Calculated properties

compound  space group  functional  result
Y3PdSi3  C2/m  r2SCAN meta-GGA  N_4d(E_F) of Y in states/(eV·Y atom) 0.69; N_4d(E_F) of Pd in states/(eV·Pd atom) 0.19; N_3p(E_F) of Si in states/(eV·Si atom) 0.23
Ir2ZnSi  Cmcm  r2SCAN meta-GGA  N_5d(E_F) of Ir in states/(eV·Ir atom) 0.66; N_3d(E_F) of Zn in states/(eV·Zn atom) 0.015; N_3p(E_F) of Si in states/(eV·Si atom) 0.16
Y4RhPd3  Pmm2  r2SCAN meta-GGA  N_4d(E_F) of Y in states/(eV·Y atom) 0.82; N_4d(E_F) of Rh in states/(eV·Rh atom) 0.27; N_4d(E_F) of Pd in states/(eV·Pd atom) 0.10
La6GeSe5  C2/m  r²SCAN+rVV10  N_5d(E_F) of La in states/(eV·La atom) 0.64; N_4f(E_F) of La in states/(eV·La atom) 0.14; N_4s(E_F) of Ge in states/(eV·Ge atom) 0.001; N_4p(E_F) of Ge in states/(eV·Ge atom) 0.13; N_4p(E_F) of Se in states/(eV·Se atom) 0.055
Rh3ZnGa2  P-3m1  r2SCAN meta-GGA  N_4d(E_F) of Rh in states/(eV·Rh atom) 0.33; N_3d(E_F) of Zn in states/(eV·Zn atom) 0.009; N_4s(E_F) of Ga in states/(eV·Ga atom) 0.016; N_4p(E_F) of Ga in states/(eV·Ga atom) 0.084
CsMgCo2Br8  P-1  r²SCAN+U+rVV10  N_3d(E_F) of Co in states/(eV·Co atom) 0.68; N_4p(E_F) of Br in states/(eV·Br atom) 0.91
Co3B  Pnma  r2SCAN meta-GGA  N_3d(E_F) of Co in states/(eV·Co atom) 0.93; N_2p(E_F) of B in states/(eV·B atom) 0.18
Mg2Sn2Bi  P21/m  r²SCAN+rVV10  N_5s(E_F) of Sn in states/(eV·Sn atom) 0.076; N_5p(E_F) of Sn in states/(eV·Sn atom) 0.44; N_6s(E_F) of Bi in states/(eV·Bi atom) 0.032; N_6p(E_F) of Bi in states/(eV·Bi atom) 0.51
LaRuIn  C2/m  r2SCAN meta-GGA  N_5d(E_F) of La in states/(eV·La atom) 0.49; N_4f(E_F) of La in states/(eV·La atom) 0.061; N_4d(E_F) of Ru in states/(eV·Ru atom) 0.56; N_5s(E_F) of In in states/(eV·In atom) 0.048; N_5p(E_F) of In in states/(eV·In atom) 0.30
Hf3NiIr2GaAl2  Amm2  r2SCAN meta-GGA  N_5d(E_F) of Hf in states/(eV·Hf atom) 0.33; N_3d(E_F) of Ni in states/(eV·Ni atom) 0.20; N_5d(E_F) of Ir in states/(eV·Ir atom) 0.23; N_4s(E_F) of Ga in states/(eV·Ga atom) 0.009; N_4p(E_F) of Ga in states/(eV·Ga atom) 0.21; N_3p(E_F) of Al in states/(eV·Al atom) 0.20
Mg6RhSn2  P-62m  r2SCAN meta-GGA  N_4d(E_F) of Rh in states/(eV·Rh atom) 0.32; N_5s(E_F) of Sn in states/(eV·Sn atom) 0.037; N_5p(E_F) of Sn in states/(eV·Sn atom) 0.67
SrPd4P2  P42/mnm  r2SCAN meta-GGA  N_4d(E_F) of Sr in states/(eV·Sr atom) 0.33; N_4d(E_F) of Pd in states/(eV·Pd atom) 0.43; N_3p(E_F) of P in states/(eV·P atom) 0.59
La6ZnGe2  Immm  r2SCAN meta-GGA  N_5d(E_F) of La in states/(eV·La atom) 0.96; N_4f(E_F) of La in states/(eV·La atom) 0.083; N_3d(E_F) of Zn in states/(eV·Zn atom) 0.016; N_4s(E_F) of Ge in states/(eV·Ge atom) 0.011; N_4p(E_F) of Ge in states/(eV·Ge atom) 0.19
PtIrS4  C2/m  r²SCAN+rVV10  N_5d(E_F) of Pt in states/(eV·Pt atom) 0.12; N_5d(E_F) of Ir in states/(eV·Ir atom) 0.62; N_3p(E_F) of S in states/(eV·S atom) 0.31
LiRhPdIn  F-43m  r2SCAN meta-GGA  N_4d(E_F) of Rh in states/(eV·Rh atom) 0.47; N_4d(E_F) of Pd in states/(eV·Pd atom) 0.14; N_5s(E_F) of In in states/(eV·In atom) 0.055; N_5p(E_F) of In in states/(eV·In atom) 0.25
La5CoGa2  Pbam  r2SCAN meta-GGA  N_5d(E_F) of La in states/(eV·La atom) 0.76; N_4f(E_F) of La in states/(eV·La atom) 0.085; N_3d(E_F) of Co in states/(eV·Co atom) 0.29; N_4s(E_F) of Ga in states/(eV·Ga atom) 0.015; N_4p(E_F) of Ga in states/(eV·Ga atom) 0.67
Cr2RhB2  Immm  r2SCAN meta-GGA  N_3d(E_F) of Cr in states/(eV·Cr atom) 0.68; N_4d(E_F) of Rh in states/(eV·Rh atom) 0.49; N_2p(E_F) of B in states/(eV·B atom) 0.13
Ba2ScAg3Sb4  P-4m2  r²SCAN+rVV10  N_5d(E_F) of Ba in states/(eV·Ba atom) 0.46; N_3d(E_F) of Sc in states/(eV·Sc atom) 1.86; N_4d(E_F) of Ag in states/(eV·Ag atom) 0.037; N_5s(E_F) of Sb in states/(eV·Sb atom) 0.026; N_5p(E_F) of Sb in states/(eV·Sb atom) 0.21
Nb3Rh3Pt2  Pmmm  r2SCAN meta-GGA  N_4d(E_F) of Nb in states/(eV·Nb atom) 0.66; N_4d(E_F) of Rh in states/(eV·Rh atom) 0.52; N_5d(E_F) of Pt in states/(eV·Pt atom) 0.28
Chevrel-phase LuMo6Se8  -  r2SCAN meta-GGA  N_5d(E_F) of Lu in states/(eV·Lu atom) 0.18; N_4f(E_F) of Lu in states/(eV·Lu atom) 0.001; N_4d(E_F) of Mo in states/(eV·Mo atom) 0.80; N_4p(E_F) of Se in states/(eV·Se atom) 0.25
MgCoRhGe  F-43m  r2SCAN meta-GGA  N_3d(E_F) of Co in states/(eV·Co atom) 0.28; N_4d(E_F) of Rh in states/(eV·Rh atom) 0.27; N_4s(E_F) of Ge in states/(eV·Ge atom) 0.025; N_4p(E_F) of Ge in states/(eV·Ge atom) 0.20
V2WRu9  R3m  r2SCAN meta-GGA  N_3d(E_F) of V in states/(eV·V atom) 1.10; N_5d(E_F) of W in states/(eV·W atom) 0.62; N_4d(E_F) of Ru in states/(eV·Ru atom) 0.97
Pd9Ga2Sn  P4/mmm  r2SCAN meta-GGA  N_4d(E_F) of Pd in states/(eV·Pd atom) 0.79; N_4s(E_F) of Ga in states/(eV·Ga atom) 0.22; N_4p(E_F) of Ga in states/(eV·Ga atom) 0.17; N_5s(E_F) of Sn in states/(eV·Sn atom) 0.17; N_5p(E_F) of Sn in states/(eV·Sn atom) 0.22
Ti5Rh2In4  Pbam  r2SCAN meta-GGA  N_3d(E_F) of Ti in states/(eV·Ti atom) 0.72; N_4d(E_F) of Rh in states/(eV·Rh atom) 0.37; N_5s(E_F) of In in states/(eV·In atom) 0.018; N_5p(E_F) of In in states/(eV·In atom) 0.14
Zr5Ru6Al  Immm  r2SCAN meta-GGA  N_4d(E_F) of Zr in states/(eV·Zr atom) 0.17; N_4d(E_F) of Ru in states/(eV·Ru atom) 0.15; N_3p(E_F) of Al in states/(eV·Al atom) 0.17
Zr6FeTe2  P-62m  r2SCAN meta-GGA  N_4d(E_F) of Zr in states/(eV·Zr atom) 0.71; N_3d(E_F) of Fe in states/(eV·Fe atom) 0.58; N_5s(E_F) of Te in states/(eV·Te atom) 0.009; N_5p(E_F) of Te in states/(eV·Te atom) 0.046
FeRhPt2  Cmmm  r2SCAN meta-GGA  N_3d(E_F) of Fe in states/(eV·Fe atom) 0.69; N_4d(E_F) of Rh in states/(eV·Rh atom) 1.20; N_5d(E_F) of Pt in states/(eV·Pt atom) 0.56
ZrPd4Sn  Cmmm  r2SCAN meta-GGA  N_4d(E_F) of Zr in states/(eV·Zr atom) 0.86; N_4d(E_F) of Pd in states/(eV·Pd atom) 0.18; N_5s(E_F) of Sn in states/(eV·Sn atom) 0.041; N_5p(E_F) of Sn in states/(eV·Sn atom) 0.38
Gd4MgRh  F-43m  r2SCAN meta-GGA  N_5d(E_F) of Gd in states/(eV·Gd atom) 0.72; N_4f(E_F) of Gd in states/(eV·Gd atom) 0.022; N_4d(E_F) of Rh in states/(eV·Rh atom) 0.15
K2EuP2S7  C2  r²SCAN+rVV10  N_5d(E_F) of Eu in states/(eV·Eu atom) 0.050; N_4f(E_F) of Eu in states/(eV·Eu atom) 2.08; N_3p(E_F) of P in states/(eV·P atom) 0.005; N_3p(E_F) of S in states/(eV·S atom) 0.27
NiPt3  Pmmm  r2SCAN meta-GGA  N_3d(E_F) of Ni in states/(eV·Ni atom) 1.35; N_5d(E_F) of Pt in states/(eV·Pt atom) 0.84
LaYGe  I4/mmm  r2SCAN meta-GGA  N_5d(E_F) of La in states/(eV·La atom) 0.64; N_4f(E_F) of La in states/(eV·La atom) 0.062; N_4d(E_F) of Y in states/(eV·Y atom) 0.81; N_4s(E_F) of Ge in states/(eV·Ge atom) 0.007; N_4p(E_F) of Ge in states/(eV·Ge atom) 0.13